First-principles data

## NiLuSi (No. 62)
r²SCAN results
formation energy: -0.87 eV/atom

## MnCoLi2O4 (No. 91)
r²SCAN+U results
formation energy: -1.89 eV/atom